Calculated properties

r²SCAN+rVV10 predicts that the reaction Si-H* + AlMe3 → Si-AlMe2* + CH4 (ligand exchange on a hydrogen-ended surface) on Si(110):H (one H per top-layer Si) (computational cell spanning 1.25 nm^2) (remark: its k-points omit Γ, so the gap may be too wide) has a lowest unoccupied eigenvalue of the final-state slab (E_vac = 0, any gas-phase product removed) of -3.07 eV.
HSE06-D3(BJ)//r²SCAN+rVV10 predicts that the reaction O-GaEt2* + N2O → O-GaEt(OEt)* + N2 (oxidant's insertion; following O-H* + GaEt3 → O-GaEt2* + C2H6; the grafted Ga is bonded to one O and one OH of the surface) on (101) surface of α-cristobalite SiO₂ with 4.9 Q³ silanols per nm² (computational cell spanning 1.63 nm^2) has a lowest unoccupied eigenvalue of the final-state slab (E_vac = 0, any gas-phase product removed) of -1.14 eV.
HSE06-D3(BJ)//r²SCAN+rVV10 predicts that the etch step (*N)2SiF2 + HF(g) + HF(g) → (*N)SiF3 + *NH + HF(g) (HF breaking the Si-N back bond, with a second HF as the proton's relay; once the site has reacted with 1 HF) on (101̄0) surface of β-Si₃N₄ terminated by NH₂ (4.5 nm⁻²) and NH (4.5 nm⁻²) (lateral cell size: 1.32 nm²) has a lowest unoccupied eigenvalue of the reacted slab, referenced to the vacuum level, with no gas-phase products present of -1.01 eV.
HSE06-D3(BJ)//r²SCAN+rVV10 predicts that the etch step *Zn + *OH + HF(g) → *Zn-F + H2O(g) (HF turning OH into H2O) on hydroxylated wurtzite ZnO(10-10), with 3.0 terminal OH, 3.0 bridging OH and 3.0 H2O per nm² (lateral cell size: 1.34 nm²) has a lowest unoccupied eigenvalue of the reacted slab, referenced to the vacuum level, with no gas-phase products present of -3.97 eV.
r²SCAN+rVV10 predicts that the etch step (*Ge)SiH2F + HCl(g) → *GeH + SiH2ClF(g) (HCl breaking the last Si-Ge back bond) on hydrogen-terminated germanium (111) with one Ge-H bond per top-layer atom (lateral cell size: 1.25 nm²) (remark: its k-points omit Γ, so the gap may be too wide) has a lowest unoccupied eigenvalue of the reacted slab, referenced to the vacuum level, with no gas-phase products present of -3.21 eV.